Mg2Hg2Se3S [Pm] by PBEsol+D3 (remark: doubtful: it includes the strain energy of another functional's geometry) -> mixing energy relative to MgHgSe2 and MgHgS2 in the Pmn21 structure 13.88 meV/atom